baddeleyite-type HfO2, (Li_i–Sr_Hf) defect complex, charge 0, spin 1/2, about C1 symmetry, nucleus: Hf with 7 O at 2.02 to 2.21 Å, 2.2 Å from the atom with the most spin by DD-PBE0 on HSE06 geometries (remark: this charge is never the stable one; the isotropic part lacks core polarization) -> Hf-177 isotropic HFCC -8.83 MHz, axial part (A∥ − A_iso)/2 of the ¹⁷⁷Hf hyperfine tensor -0.34 MHz